Calculated properties

Calculations on Mg on the Al site complexed with Mg on the Al site in alpha-Al2O3 (R-3c) (most favourable atomic arrangement for each defect charge) with HSE06 (remark: the spin is unsure; the supercell may bias an open shell's anisotropy; not checked against measurements) yield a lowest principal elastic dipole moment at charge +1 and EF = Ev (positive sign: defect expands the lattice) of 12.9 eV, an intermediate principal component of the defect elastic dipole in charge state +1, Fermi energy at the valence-band maximum, positive for a defect that expands the host of 18.4 eV and a highest elastic dipole principal value for the defect with charge +1, Fermi level at the top of the valence band (expansion positive) of 25.1 eV.